Simulation summary

compound; functional; remark; log10 of the upper limit to the high-pressure-limit rate constant (s⁻¹) at 200 °C; log10 of the upper limit to the high-pressure-limit rate constant (s⁻¹) at 300 °C; log10 of the upper limit to the high-pressure-limit rate constant (s⁻¹) at 400 °C
gas-phase reaction AlCl2(OAc) → AlCl2 + OAc; a collision-limit estimate on r2SCAN-D4//PBE0-D3(BJ); not checked against measurements; -39.2; -28.9; -21.7